{"formula": "a-HfO2 slab with 6.7 surface OH per nm²", "case": "bis(ethylcyclopentadienyl)ruthenium adsorbed on a full inhibitor layer of trimethoxy(propyl)silane (bound by Si(nPr)(OMe)3 + H* → SiC5H13O2* + CH4O; 2.5 per nm²), less one molecule per cell,, in-plane cell area 1.19 nm²", "xc": "r2SCAN+rVV10", "remark": "one patch of a glass that a learned potential made", "minimum H(molecule)–O(surface) distance [Å]": 2.38, "z-position of the precursor Ru relative to the top heavy atom of the undisturbed layer [Å]": 0.0, "adsorbate net charge from Bader analysis [e]": 0.01}
{"formula": "the reaction CCHCHCHCCHCHC* → CHCHCHC* + CCHCHC* on Rh(111)", "xc": "harmonic transition-state theory on RPBE//rev-vdW-DF2", "lg(k_fwd/s⁻¹) at 200 °C": 1.1, "lg(k_fwd/s⁻¹) at 300 °C": 3.3, "lg(k_fwd/s⁻¹) at 400 °C": 4.9, "log₁₀(k_−1/s⁻¹), reverse step, per site with θ = 1 for each reacting adsorbate, T = 300 °C": 4.2}